We ran LDA on a neutral vacancy on the silicon sublattice (site 2 of 12) in triclinic ordered Sn0.0625Ge0.1875Si0.75 (P1) (calculated in a cell of 48 atoms) (remark: doubtful) and found that its M_tot per cell is 0.000 Bohr magnetons.

When a neutral vacancy on the indium sublattice (site 2 of 2) in monoclinic Al2GaIn3Sb6 (P2) (24-atom cell, chemical potentials of the pure elements) is calculated with r2SCAN+D4, the formation enthalpy is 2.7 eV.